## alpha-Hf(HPO4)2·H2O
r2SCAN+rVV10 results
electron mass within layers: 5.9 m_e
electron density of states mass: 11 m_e
effective density of conduction states at 300 K: 9.4e+20 per cm³
distance to the next conduction band: 0.00 eV
hole mass: 9.6 m_e
hole mass within layers: 6.7 m_e

## V6O5F19 in P1, triclinic
r2SCAN+U+rVV10 results
electron mass within layers: 6.2 m_e
electron density of states mass: 11 m_e
effective density of conduction states at 300 K: 9e+20 per cm³
distance to the next conduction band of its spin: 0.02 eV
hole mass: 14 m_e
hole mass within layers: 9.0 m_e

## GeNTe in Cm, monoclinic
r2SCAN+rVV10 results
electron mass within layers: 0.26 m_e
electron density of states mass: 2.0 m_e
effective density of conduction states at 300 K: 7.3e+19 per cm³
distance to the next conduction band: 0.41 eV
hole mass: 3.1 m_e
hole mass within layers: 2.5 m_e

## C2H2AgClN2S2 in P2_12_12_1, orthorhombic
r2SCAN+rVV10 results
electron mass within layers: 2.3 m_e
electron density of states mass: 5.0 m_e
effective density of conduction states at 300 K: 2.8e+20 per cm³
distance to the next conduction band: 0.00 eV
hole mass: 2.4 m_e
hole mass within layers: 1.6 m_e

## Bi3AsS3 in P21/m
r2SCAN+rVV10 results
electron mass within layers: 0.13 m_e
electron density of states mass: 0.27 m_e
effective density of conduction states at 300 K: 3.5e+18 per cm³
distance to the next conduction band: 0.21 eV
hole mass: 0.17 m_e
hole mass within layers: 0.12 m_e

## Ga2Te5 (digallium pentatelluride) in Cc, monoclinic
r2SCAN+rVV10 results
electron mass within layers: 0.29 m_e
electron density of states mass: 0.86 m_e
effective density of conduction states at 300 K: 2e+19 per cm³
distance to the next conduction band: 0.00 eV
hole mass: 0.48 m_e
hole mass within layers: 0.44 m_e

## CaMn5Cl12 in C2/m, monoclinic
r2SCAN+U+rVV10 results
electron mass within layers: 1.3 m_e
electron density of states mass: 4.4 m_e
effective density of conduction states at 300 K: 2.3e+20 per cm³
distance to the next conduction band of its spin: 0.00 eV
distance to the conduction bottom of the other spin: 0.17 eV
hole mass: 4.8 m_e

## BiNF3 in C2/c, monoclinic
DFT-r2SCAN results
electron mass within layers: 3.5 m_e
electron density of states mass: 8.5 m_e
effective density of conduction states at 300 K: 6.2e+20 per cm³
distance to the next conduction band: 0.00 eV
hole mass: 3.7 m_e
hole mass within layers: 4.6 m_e

## Cd2Cl3F in C2/m, monoclinic
r2SCAN+rVV10 results
electron mass within layers: 0.42 m_e
electron density of states mass: 0.43 m_e
effective density of conduction states at 300 K: 7.1e+18 per cm³
distance to the next conduction band: 1.19 eV
hole mass: 3.5 m_e
hole mass within layers: 3.6 m_e

## Hg2TeO4 in C2/c
r2SCAN+rVV10 results
electron mass within layers: 0.43 m_e
electron density of states mass: 0.84 m_e
effective density of conduction states at 300 K: 1.9e+19 per cm³
distance to the next conduction band: 1.40 eV
hole mass: 1.3 m_e
hole mass within layers: 2.5 m_e

## PdSO3 (palladium(II) sulfite) in P2_1/m, monoclinic
r2SCAN+rVV10 results
electron mass within layers: 0.31 m_e
electron density of states mass: 1.4 m_e
effective density of conduction states at 300 K: 4e+19 per cm³
distance to the next conduction band: 0.17 eV
hole mass: 1.5 m_e
hole mass within layers: 1.2 m_e

## C6H5O3PSn in Cc
r2SCAN+rVV10 results
electron mass within layers: 1.9 m_e
electron density of states mass: 4.2 m_e
effective density of conduction states at 300 K: 2.2e+20 per cm³
distance to the next conduction band: 0.00 eV
hole mass: 7.5 m_e
hole mass within layers: 5.0 m_e